Computed values

[ωB97X-D3(BJ)] protolytic cleavage of a ligand from NbBr5 by (CH3)3CNH2 yielding Nb((CH3)3CNH)Br4 and HBr in the gas phase: length of the reacting Nb–Br bond in the first reactant = 2.45 Å, BO_Mayer(Nb–Br) of the reacting bond in reactant 1 = 1.16, net charge on the Nb atom in reactant 1 by Hirshfeld partitioning = 0.61 e, R_H–N (reacting bond in reactant 2) = 1.02 Å, MBO of the reacting H–N bond in reactant 2 = 0.99